With PBE, we obtain for Tl₂BaSiS₄ in I4̄2m a volume of 28.0 Å³/atom.
With r2SCAN, we obtain for Zr₂NiGa₃ in Cm a ΔH_f of -0.65 eV atom⁻¹.
With DD-r2SCANH with spin-orbit coupling, we obtain for SbSBr in Pnma a calculated bandgap energy of 2.59 eV. As measured, SbSBr (Pnma) has a band gap of 2.2 eV (single crystal, photoconductivity spectrum).
Calculations on RuIrCu₂Zn₄ in P4/mmm with r2SCAN yield a volumetric mass density of 10.91 g/cm^3, an energy relative to the most stable decomposition products of 50 meV per atom, an E_coh of 3.50 eV atom⁻¹ and an electronic density of states at the Fermi level N(E_F) of 0.39 per eV per atom.
With r2SCAN+U, we obtain for Cs₂TaVBr₆ in P3̄m1 a volumetric mass density of 5.03 g/cm^3 and an energy relative to the most stable decomposition products of 163 meV per atom.
With r2SCAN, we obtain for La₂CuMnO₆ in I4/m a max. atomic moment of 2.56 μB, a magnetization of 0.00 T, a spin polarization ratio at the Fermi energy (absolute value) of 0.0 % and a lowest energy among non-FM spin configurations, referenced to FM of -11 meV per magnetic atom.
Calculations on SnTaO₂F₃ in P1̄ with r2SCAN+rVV10 yield a net spin moment of 0.00 μB/atom.
With r2SCAN, we obtain for Mn₆SiBC₂ in C2/m a max. atomic moment of 2.67 μB, a magnetization of 1.67 T, a spin polarization ratio at the Fermi energy (absolute value) of 29 % and a lowest energy among non-FM spin configurations, referenced to FM of 18 meV per magnetic atom.